{"compound": "titanium tetrachloride", "space_group": "No. 13", "system": "biaxial ε_∥ = -0.8%, (001) plane", "method": "PBE+D3(BJ)", "total energy per atom referenced to zero strain [meV per atom]": 0.528, "average in-plane stress (tensile positive) [GPa]": -0.194}